According to r2SCAN on HSE06 geometries, Hf on In's site next to Mg on In's site in bixbyite In2O3 [Ia-3] (charge +1, spin 1/2, on the In site with 6 O at a mean 2.18 Å and the In site with 6 O at a mean 2.19 Å, about C1 symmetry, nucleus: In with 6 O at 2.12 to 2.29 Å, 2.29 Å from the atom with the most spin) has a CQ(¹¹⁵In) of 166 MHz and a site spin magnetisation (Voronoi-cell integration) of -0.005 electrons.